DFT results

Formula, Symmetry, System, Theory, Remark, Result
BaSiF6, R-3m, -, DFT-r2SCAN, without LO-TO splitting, highest phonon wavenumber at q = 0 (without LO–TO splitting) 716 cm⁻¹
Na8SeO3, Pm-3m, -, mBJ, -, me* 0.50 m₀
BiAsSeTe2, R-3m, lattice parameters set to BiSbSeTe2 values, r²SCAN+rVV10, -, avg. NN distance rNN 2.955 Å; ⟨d⟩ from the As site to its 6 NNs 2.905 Å
InAl3N3As, Pm, -, TASK, -, average DOS within approximately ±0.2 eV of the Fermi level 0.022 states/eV per atom
Cu3MoN4, Pmn21, -, PET-OMat-S (machine-learned potential), -, GH 28.27 GPa; VRH Young's modulus 79.61 GPa; Hill-averaged Poisson ratio 0.408; longitudinal acoustic velocity (polycrystalline average) 5.447 km s⁻¹; vt (polycrystal) 2.147 km s⁻¹; elastic Debye temperature θD 320.1 K
In3Ga2P2Sb3, R3m, -, DFT (LDA), -, bulk modulus B0 56 GPa
GeIBr2, C2/m, -, r²SCAN+D3(BJ), -, me* 1.22 m₀
NiPd2Zn, Fm-3m, -, DFT-HSE06, -, ΔEf -0.40 eV per atom